Computed values

r2SCAN+rVV10 gives monoclinic (P21/c) HfO2 with Mg on 3.12% of the cation sites and compensating vacancies on 1.56% of the O sites (clamped to the polar phase's (001) plane at -3% biaxial strain, in its own lowest orientation, one quasi-random Hf31MgO63 cell) an effective coordination of Mg atoms of 5.7, an average bond length lav of Mg of 2.082 Å, an effective coordination of Hf atoms of 6.5, an average bond length lav of Hf of 2.095 Å, an effective coordination of O atoms of 3.4 and an average bond length lav of O of 2.095 Å.
r2SCAN+rVV10//rev-vdW-DF2 predicts that the reaction W((CH3)3CN)2* → W(CH3C(CH2)(CH3)N)((CH3)3CN)* + H* on Si-terminated tetragonal WSi2(112) (remark: the same calculation in rev-vdW-DF2 missed its lab check) has an Ea from the adsorbed reactant of 1.53 eV.
optB88-vdW//rev-vdW-DF2 gives the reaction N2* → 2 N* on Co/Si-terminated CoSi(100) precovered with 9.4 SiCl per nm² (1.17 nm² cell) (remark: not checked against measurements) an energy of reaction with all species adsorbed separately of 1.31 eV.
a collision-limit estimate on PBE0-D3(BJ) predicts that the gas-phase reaction P(OH) → P + OH (remark: not checked against measurements) has a maximum possible log10 k∞ at 200 °C, k∞ in s⁻¹ of -25.1, a maximum possible log10 k∞ at 300 °C, k∞ in s⁻¹ of -18.0 and a maximum possible log10 k∞ at 400 °C, k∞ in s⁻¹ of -13.1.